DFT results

We ran DFT (PBEsol) on Zr on Sn's site next to a vacancy of Sn in rutile SnO2 in P42/mnm (in the lowest form on its migration path) (remark: not checked against measurements) and found that its P<sub>min</sub> (q = -4, E<sub>F</sub> at VBM), lowest principal value of the elastic dipole tensor P<sub>ij</sub> (P > 0 for expansion) is 12.7 eV, its P<sub>2</sub> (principal elastic dipole components ordered P<sub>1</sub> ≤ P<sub>2</sub> ≤ P<sub>3</sub>, positive = expansive), q = -4, E<sub>F</sub> = E<sub>VBM</sub> is 16.8 eV and its highest principal component of the elastic dipole tensor, P<sub>max</sub> (charge state -4, Fermi level at the valence band maximum, positive for expansion of the host) is 18.2 eV.
We ran DD-r2SCAN on Ga on Sb's site next to a vacancy of Sb in zinc-blende GaSb in F-43m (in its lowest form at each charge) (remark: not checked against measurements) and found that its P<sub>min</sub> (q = -1, E<sub>F</sub> at VBM), lowest principal value of the elastic dipole tensor P<sub>ij</sub> (P > 0 for expansion) is -15.6 eV, its P<sub>2</sub> (principal elastic dipole components ordered P<sub>1</sub> ≤ P<sub>2</sub> ≤ P<sub>3</sub>, positive = expansive), q = -1, E<sub>F</sub> = E<sub>VBM</sub> is -5.4 eV and its highest principal component of the elastic dipole tensor, P<sub>max</sub> (charge state -1, Fermi level at the valence band maximum, positive for expansion of the host) is -3.6 eV.
When the Au-Sb pair (Au<sub>Si</sub>–Sb<sub>Si</sub>) in elemental silicon (lowest formation energy configuration for each q) is calculated with r2SCAN meta-GGA (remark: the spin is unsure), the P<sub>min</sub> (q = 0), lowest principal value of the elastic dipole tensor P<sub>ij</sub> (P > 0 for expansion) is -0.7 eV, the middle principal value of the elastic dipole tensor P<sub>ij</sub> at q = 0 (positive = expands the crystal) is 12.9 eV and the P<sub>1</sub> in the 0 charge state (elastic dipole principal values ordered P<sub>1</sub> ≥ P<sub>2</sub> ≥ P<sub>3</sub>, positive for dilatation of the crystal) is 14.0 eV.
We ran DD-r2SCAN on the N-Ta pair (N<sub>O</sub>–Ta<sub>Hf</sub>) in hafnium zirconate in Pc (ordered alloy, lowest-energy configuration for each charge state) (remark: not checked against measurements) and found that its P<sub>min</sub> (q = -2, E<sub>F</sub> at VBM), lowest principal value of the elastic dipole tensor P<sub>ij</sub> (P > 0 for expansion) is 0.7 eV, its P<sub>2</sub> (principal elastic dipole components ordered P<sub>1</sub> ≤ P<sub>2</sub> ≤ P<sub>3</sub>, positive = expansive), q = -2, E<sub>F</sub> = E<sub>VBM</sub> is 8.4 eV and its highest principal component of the elastic dipole tensor, P<sub>max</sub> (charge state -2, Fermi level at the valence band maximum, positive for expansion of the host) is 14.3 eV.
When the Cd-Mn pair (Cd<sub>Ga</sub>–Mn<sub>Ga</sub>) in gallium(III) nitride (lowest formation energy configuration for each q) is calculated with DD-r2SCAN (remark: not checked against measurements), the P<sub>min</sub> (q = -1, E<sub>F</sub> at VBM), lowest principal value of the elastic dipole tensor P<sub>ij</sub> (P > 0 for expansion) is 9.3 eV, the P<sub>2</sub> (principal elastic dipole components ordered P<sub>1</sub> ≤ P<sub>2</sub> ≤ P<sub>3</sub>, positive = expansive), q = -1, E<sub>F</sub> = E<sub>VBM</sub> is 14.4 eV and the highest principal component of the elastic dipole tensor, P<sub>max</sub> (charge state -1, Fermi level at the valence band maximum, positive for expansion of the host) is 14.9 eV.
We ran HSE06 hybrid DFT on a Bi dopant on an Al site in rhombohedral LaAlO3 in R-3c, No. 167 (lowest formation energy configuration for each q) (remark: rough, as the host's stress is far from linear; not checked against measurements) and found that its P<sub>min</sub> (q = 0), lowest principal value of the elastic dipole tensor P<sub>ij</sub> (P > 0 for expansion) is 27.1 eV, its middle principal value of the elastic dipole tensor P<sub>ij</sub> at q = 0 (positive = expands the crystal) is 44.3 eV and its P<sub>1</sub> in the 0 charge state (elastic dipole principal values ordered P<sub>1</sub> ≥ P<sub>2</sub> ≥ P<sub>3</sub>, positive for dilatation of the crystal) is 44.3 eV.
We ran HSE06 hybrid DFT on the P-vacancy pair (P<sub>Si</sub>–Vac<sub>Si</sub>) in zircon (ZrSiO<sub>4</sub>) (lowest formation energy configuration for each q) (remark: not checked against measurements) and found that its P<sub>min</sub> (q = -3, E<sub>F</sub> at VBM), lowest principal value of the elastic dipole tensor P<sub>ij</sub> (P > 0 for expansion) is 14.9 eV, its P<sub>2</sub> (principal elastic dipole components ordered P<sub>1</sub> ≤ P<sub>2</sub> ≤ P<sub>3</sub>, positive = expansive), q = -3, E<sub>F</sub> = E<sub>VBM</sub> is 15.2 eV and its highest principal component of the elastic dipole tensor, P<sub>max</sub> (charge state -3, Fermi level at the valence band maximum, positive for expansion of the host) is 20.9 eV.
We ran DD-r2SCAN on the Mg-Cu pair (Mg<sub>Al</sub>–Cu<sub>i</sub>) in sapphire (aluminium oxide) (lowest formation energy configuration for each q) (remark: the supercell may bias an open shell's anisotropy; not checked against measurements) and found that its P<sub>min</sub> (q = +1, E<sub>F</sub> at VBM), lowest principal value of the elastic dipole tensor P<sub>ij</sub> (P > 0 for expansion) is 11.9 eV, its P<sub>2</sub> (principal elastic dipole components ordered P<sub>1</sub> ≤ P<sub>2</sub> ≤ P<sub>3</sub>, positive = expansive), q = +1, E<sub>F</sub> = E<sub>VBM</sub> is 16.0 eV and its highest principal component of the elastic dipole tensor, P<sub>max</sub> (charge state +1, Fermi level at the valence band maximum, positive for expansion of the host) is 38.6 eV.
When a Zr dopant on a Ga site (Zr<sub>Ga</sub>) in gallium(III) arsenide (lowest formation energy configuration for each q) is calculated with r2SCAN meta-GGA, the P<sub>min</sub> (q = 0), lowest principal value of the elastic dipole tensor P<sub>ij</sub> (P > 0 for expansion) is 5.6 eV, the middle principal value of the elastic dipole tensor P<sub>ij</sub> at q = 0 (positive = expands the crystal) is 5.6 eV and the P<sub>1</sub> in the 0 charge state (elastic dipole principal values ordered P<sub>1</sub> ≥ P<sub>2</sub> ≥ P<sub>3</sub>, positive for dilatation of the crystal) is 8.0 eV.
We ran DD-r2SCAN on an As dopant on a Si site next to a vanadium dopant on a Si site in 4H-carborundum in P6<sub>3</sub>mc (lowest formation energy configuration for each q) (remark: the pair may not be bound; not checked against measurements) and found that its P<sub>min</sub> (q = +2, E<sub>F</sub> at VBM), lowest principal value of the elastic dipole tensor P<sub>ij</sub> (P > 0 for expansion) is -1.4 eV, its P<sub>2</sub> (principal elastic dipole components ordered P<sub>1</sub> ≤ P<sub>2</sub> ≤ P<sub>3</sub>, positive = expansive), q = +2, E<sub>F</sub> = E<sub>VBM</sub> is 9.5 eV and its highest principal component of the elastic dipole tensor, P<sub>max</sub> (charge state +2, Fermi level at the valence band maximum, positive for expansion of the host) is 9.8 eV.
When the C-Sn pair (C<sub>Si</sub>–Sn<sub>Si</sub>) in α-quartz silicon dioxide in P3<sub>2</sub>21 (lowest formation energy configuration for each q) is calculated with HSE06 hybrid DFT (remark: the supercell may bias an open shell's anisotropy; not checked against measurements), the P<sub>min</sub> (q = +1, E<sub>F</sub> at VBM), lowest principal value of the elastic dipole tensor P<sub>ij</sub> (P > 0 for expansion) is -7.6 eV, the P<sub>2</sub> (principal elastic dipole components ordered P<sub>1</sub> ≤ P<sub>2</sub> ≤ P<sub>3</sub>, positive = expansive), q = +1, E<sub>F</sub> = E<sub>VBM</sub> is 0.1 eV and the highest principal component of the elastic dipole tensor, P<sub>max</sub> (charge state +1, Fermi level at the valence band maximum, positive for expansion of the host) is 6.4 eV.
We ran r2SCAN meta-GGA on the As-In pair (As<sub>Ge</sub>–In<sub>Ge</sub>) in germanium (lowest formation energy configuration for each q) and found that its P<sub>min</sub> (q = 0), lowest principal value of the elastic dipole tensor P<sub>ij</sub> (P > 0 for expansion) is 5.0 eV, its middle principal value of the elastic dipole tensor P<sub>ij</sub> at q = 0 (positive = expands the crystal) is 5.6 eV and its P<sub>1</sub> in the 0 charge state (elastic dipole principal values ordered P<sub>1</sub> ≥ P<sub>2</sub> ≥ P<sub>3</sub>, positive for dilatation of the crystal) is 5.6 eV.
When the Ca-H pair (Ca<sub>Al</sub>–H<sub>i</sub>) in aluminium nitride (lowest formation energy configuration for each q) is calculated with DD-r2SCAN (remark: the pair may not be bound; not checked against measurements), the P<sub>min</sub> (q = -2, E<sub>F</sub> at VBM), lowest principal value of the elastic dipole tensor P<sub>ij</sub> (P > 0 for expansion) is 8.6 eV, the P<sub>2</sub> (principal elastic dipole components ordered P<sub>1</sub> ≤ P<sub>2</sub> ≤ P<sub>3</sub>, positive = expansive), q = -2, E<sub>F</sub> = E<sub>VBM</sub> is 30.5 eV and the highest principal component of the elastic dipole tensor, P<sub>max</sub> (charge state -2, Fermi level at the valence band maximum, positive for expansion of the host) is 32.1 eV.
We ran DFT (PBEsol) on the Zr interstitial (Zr<sub>i</sub>) in quartz-type germanium oxide (in the most stable geometry along its diffusion pathway) (remark: not checked against measurements) and found that its P<sub>min</sub> (q = +2, E<sub>F</sub> at VBM), lowest principal value of the elastic dipole tensor P<sub>ij</sub> (P > 0 for expansion) is 1.9 eV, its P<sub>2</sub> (principal elastic dipole components ordered P<sub>1</sub> ≤ P<sub>2</sub> ≤ P<sub>3</sub>, positive = expansive), q = +2, E<sub>F</sub> = E<sub>VBM</sub> is 4.2 eV and its highest principal component of the elastic dipole tensor, P<sub>max</sub> (charge state +2, Fermi level at the valence band maximum, positive for expansion of the host) is 10.7 eV.
We ran HSE06 hybrid DFT on F on O's site next to Ge on La's site in hexagonal La2O3 in P-3m1 (in its lowest form at each charge) (remark: not checked against measurements) and found that its P<sub>min</sub> (q = +2, E<sub>F</sub> at VBM), lowest principal value of the elastic dipole tensor P<sub>ij</sub> (P > 0 for expansion) is -7.4 eV, its P<sub>2</sub> (principal elastic dipole components ordered P<sub>1</sub> ≤ P<sub>2</sub> ≤ P<sub>3</sub>, positive = expansive), q = +2, E<sub>F</sub> = E<sub>VBM</sub> is -4.5 eV and its highest principal component of the elastic dipole tensor, P<sub>max</sub> (charge state +2, Fermi level at the valence band maximum, positive for expansion of the host) is 6.4 eV.
When Ag on Zn's site next to Ga on Zn's site in wurtzite ZnO in P63mc (in its lowest form at each charge) is calculated with HSE06 hybrid DFT (remark: not checked against measurements), the P<sub>min</sub> (q = +1, E<sub>F</sub> at VBM), lowest principal value of the elastic dipole tensor P<sub>ij</sub> (P > 0 for expansion) is 3.0 eV, the P<sub>2</sub> (principal elastic dipole components ordered P<sub>1</sub> ≤ P<sub>2</sub> ≤ P<sub>3</sub>, positive = expansive), q = +1, E<sub>F</sub> = E<sub>VBM</sub> is 6.6 eV and the highest principal component of the elastic dipole tensor, P<sub>max</sub> (charge state +1, Fermi level at the valence band maximum, positive for expansion of the host) is 10.1 eV.
When the Cl-Sc pair (Cl<sub>O</sub>–Sc<sub>Zr</sub>) in monoclinic zirconium oxide in P2<sub>1</sub>/c (lowest formation energy configuration for each q) is calculated with HSE06 hybrid DFT (remark: the supercell may bias an open shell's anisotropy; unreliable, as a carrier is only weakly bound; not checked against measurements), the P<sub>min</sub> (q = -1, E<sub>F</sub> at VBM), lowest principal value of the elastic dipole tensor P<sub>ij</sub> (P > 0 for expansion) is 2.5 eV, the P<sub>2</sub> (principal elastic dipole components ordered P<sub>1</sub> ≤ P<sub>2</sub> ≤ P<sub>3</sub>, positive = expansive), q = -1, E<sub>F</sub> = E<sub>VBM</sub> is 10.2 eV and the highest principal component of the elastic dipole tensor, P<sub>max</sub> (charge state -1, Fermi level at the valence band maximum, positive for expansion of the host) is 19.0 eV.
We ran HSE06 hybrid DFT on a Zn dopant on a Ga site (Zn<sub>Ga</sub>) in CuAu-I ordered InGaAs<sub>2</sub> in P-4m2 (ordered alloy, lowest-energy configuration for each charge state) (remark: not checked against measurements) and found that its P<sub>min</sub> (q = -1, E<sub>F</sub> at VBM), lowest principal value of the elastic dipole tensor P<sub>ij</sub> (P > 0 for expansion) is -0.9 eV, its P<sub>2</sub> (principal elastic dipole components ordered P<sub>1</sub> ≤ P<sub>2</sub> ≤ P<sub>3</sub>, positive = expansive), q = -1, E<sub>F</sub> = E<sub>VBM</sub> is -0.9 eV and its highest principal component of the elastic dipole tensor, P<sub>max</sub> (charge state -1, Fermi level at the valence band maximum, positive for expansion of the host) is 1.2 eV.
We ran HSEsol on Al on Si's site next to P on Si's site in Si2N2O in Cmc21 (in its lowest form at each charge) (remark: not checked against measurements) and found that its P<sub>min</sub> (q = 0), lowest principal value of the elastic dipole tensor P<sub>ij</sub> (P > 0 for expansion) is 0.2 eV, its middle principal value of the elastic dipole tensor P<sub>ij</sub> at q = 0 (positive = expands the crystal) is 1.1 eV and its P<sub>1</sub> in the 0 charge state (elastic dipole principal values ordered P<sub>1</sub> ≥ P<sub>2</sub> ≥ P<sub>3</sub>, positive for dilatation of the crystal) is 3.0 eV.
When the Hf-N pair (Hf<sub>In</sub>–N<sub>O</sub>) in bixbyite indium sesquioxide (lowest formation energy configuration for each q) is calculated with HSE06 hybrid DFT (remark: the pair may not be bound; the supercell may bias an open shell's anisotropy; not checked against measurements), the P<sub>min</sub> (q = +1, E<sub>F</sub> at VBM), lowest principal value of the elastic dipole tensor P<sub>ij</sub> (P > 0 for expansion) is 0.4 eV, the P<sub>2</sub> (principal elastic dipole components ordered P<sub>1</sub> ≤ P<sub>2</sub> ≤ P<sub>3</sub>, positive = expansive), q = +1, E<sub>F</sub> = E<sub>VBM</sub> is 1.3 eV and the highest principal component of the elastic dipole tensor, P<sub>max</sub> (charge state +1, Fermi level at the valence band maximum, positive for expansion of the host) is 3.3 eV.
When the Ge-vacancy pair (Ge<sub>Al</sub>–Vac<sub>Al</sub>) in aluminium arsenide (in the most stable geometry along its diffusion pathway) is calculated with DD-r2SCAN (remark: not checked against measurements), the P<sub>min</sub> (q = -2, E<sub>F</sub> at VBM), lowest principal value of the elastic dipole tensor P<sub>ij</sub> (P > 0 for expansion) is -5.6 eV, the P<sub>2</sub> (principal elastic dipole components ordered P<sub>1</sub> ≤ P<sub>2</sub> ≤ P<sub>3</sub>, positive = expansive), q = -2, E<sub>F</sub> = E<sub>VBM</sub> is -5.3 eV and the highest principal component of the elastic dipole tensor, P<sub>max</sub> (charge state -2, Fermi level at the valence band maximum, positive for expansion of the host) is -4.8 eV.
We ran HSE06 hybrid DFT on the Hf-O pair (Hf<sub>Y</sub>–O<sub>i</sub>) in cubic yttrium(III) oxide in Ia-3 (lowest formation energy configuration for each q) (remark: not checked against measurements) and found that its P<sub>min</sub> (q = +1, E<sub>F</sub> at VBM), lowest principal value of the elastic dipole tensor P<sub>ij</sub> (P > 0 for expansion) is -6.3 eV, its P<sub>2</sub> (principal elastic dipole components ordered P<sub>1</sub> ≤ P<sub>2</sub> ≤ P<sub>3</sub>, positive = expansive), q = +1, E<sub>F</sub> = E<sub>VBM</sub> is 1.3 eV and its highest principal component of the elastic dipole tensor, P<sub>max</sub> (charge state +1, Fermi level at the valence band maximum, positive for expansion of the host) is 5.2 eV.
When Be on B's site next to Si on B's site in BN in F-43m (in its lowest form at each charge) is calculated with HSE06 hybrid DFT (remark: not checked against measurements), the P<sub>min</sub> (q = 0), lowest principal value of the elastic dipole tensor P<sub>ij</sub> (P > 0 for expansion) is 21.1 eV, the middle principal value of the elastic dipole tensor P<sub>ij</sub> at q = 0 (positive = expands the crystal) is 23.0 eV and the P<sub>1</sub> in the 0 charge state (elastic dipole principal values ordered P<sub>1</sub> ≥ P<sub>2</sub> ≥ P<sub>3</sub>, positive for dilatation of the crystal) is 24.2 eV.
When the As-As pair (As<sub>B</sub>–As<sub>B</sub>) in c-boron monoarsenide (lowest formation energy configuration for each q) is calculated with DD-r2SCAN (remark: not checked against measurements), the P<sub>min</sub> (q = +1, E<sub>F</sub> at VBM), lowest principal value of the elastic dipole tensor P<sub>ij</sub> (P > 0 for expansion) is 21.1 eV, the P<sub>2</sub> (principal elastic dipole components ordered P<sub>1</sub> ≤ P<sub>2</sub> ≤ P<sub>3</sub>, positive = expansive), q = +1, E<sub>F</sub> = E<sub>VBM</sub> is 32.5 eV and the highest principal component of the elastic dipole tensor, P<sub>max</sub> (charge state +1, Fermi level at the valence band maximum, positive for expansion of the host) is 38.6 eV.